Sc2ZrSe [Cmcm] / DFT-r2SCAN / V/N 20.8 Å3/atom
KMnTiCl6 [C2/c] / r²SCAN+U+rVV10 shifted to the HSE06 gap / long-wavelength limit of the optical refractive index n∞ 1.74 / optical permittivity ε_opt 3.02 / refractive index at a wavelength of 589 nm 1.77 / long-wavelength refractive-index anisotropy 0.029 / birefringence Δn at 589 nm 0.038 / direct absorption onset at α = 1 μm⁻¹ 2.97 eV